Q: What does r²SCAN give for the orthorhombic AgSr₄(010) surface (No. 43) (thickness t = 11.3 Å)?
A: The density of states within about 0.2 eV of the Fermi level is 0.957 states/eV per atom.

Task: estimate the HSE result for a neutral boron interstitial in tetragonal SnAu₂Mg (No. 123) (32-atom supercell, referenced to the pure elements) (remark: doubtful: it includes the strain energy of another functional's geometry).
Answer: defect formation energy 2.49 eV

Q: What does r²SCAN give for a neutral Na vacancy in KNaNbOF5 (P4/nmm) (36-atom cell)?
A: The theoretical widest gap near the Fermi level is 4.670 eV and the theoretical gap between filled and empty levels is 0.000 eV.

Task: estimate the HISS result for the cubic dicesium uranium hexabromide(111) surface (No. 225) (thickness t = 12.7 Å).
Answer: largest spin moment on one atom 1.913 μB

Q: What does r²SCAN give for substitutional zirconium on the calcium site in tetragonal Al₅RhCa (No. 123) (1 out of 4)?
A: The density of states within about 0.4 eV of the Fermi level is 0.280 states/eV per atom.

Q: What does LDA give for S substituting for Cl (site 1 of 3) in Zr2BrCl5 (Amm2) (1 in 20)?
A: The theoretical widest gap near the Fermi level is 0.281 eV.

Task: estimate the GGA-PBEsol result for tetragonal Rh₅Mg₄Ge (No. 123) (remark: without LO-TO splitting).
Answer: top optical phonon 332 cm⁻¹

Q: What does WC give for the (001) surface of Y2CuTe (Cmcm) (8.7 Å film) (remark: doubtful: it includes the strain energy of another functional's geometry)?
A: The surface energy is 1.16 J/m².

Q: What does PET-OMat-S (machine-learned potential) give for Ir substituting for Ta in D022 TaPd3 (I4/mmm) (1 in 9)?
A: The substitution energy is 2.02 eV.

Task: estimate the HSE result for K2Ti2O5 (C2/m).
Answer: energy of formation -2.79 eV per atom

Task: estimate the r²SCAN result for hexagonal MnNb₃S₆ (No. 182).
Answer: density of states within about 0.4 eV of the Fermi level 0.345 states/eV per atom, spin polarisation near the Fermi level 47.35 % and largest spin moment on one atom 4.243 μB

Q: What does HSE give for triclinic ordered Zr₃NiSi₂.₅Ge₀.₅ (No. 1) (middle dopant–dopant configuration)?
A: The density of states within about 0.4 eV of the Fermi level is 0.353 states/eV per atom.